hybrid DFT (HSE06) run on TlBiTe2 (R-3m) finished: computed smallest direct band-gap energy E_g,dir = 0.68 eV, computed E_g^SOC = 0.00 eV
DFT (r2SCAN) run on GaNiFe₆N (F4̄3m) finished: E_f = 0.0 eV atom⁻¹
hybrid DFT (HSE06) run on SmBa₂TlO₅ (Pnma) (remark: 4f levels left out) finished: computed smallest direct band-gap energy E_g,dir = 2.13 eV, computed E_g^SOC = 2.05 eV
DFT (r2SCAN) run on Al₂Nb₂C (P6₃/mmc) finished: D_calc = 5.26 g cm⁻³, cohesive energy of the solid = 5.94 eV atom⁻¹, electronic DOS g(E_F) = 0.345 per eV per atom
hybrid DFT (HSE06) run on Ti₃ZrNiMgO₁₀ (P2/m) finished: computed smallest direct band-gap energy E_g,dir = 3.56 eV, D_calc = 4.21 g cm⁻³, formation energy with respect to competing phases = 45 meV atom⁻¹
hybrid DFT (HSE06) run on Cu₂SiO₃ (P6₃/mmc) finished: computed bandgap = 3.7 eV
DFT (r2SCAN) run on Hf2W3N6 (P63/mcm) finished: D_calc = 13.52 g cm⁻³, formation energy with respect to competing phases = 171 meV atom⁻¹, cohesive energy of the solid = 6.96 eV atom⁻¹, electronic DOS g(E_F) = 0.47 per eV per atom
hybrid DFT (HSE06) run on La2Zr2O7 (Fd-3m) finished: computed smallest direct band-gap energy E_g,dir = 5.60 eV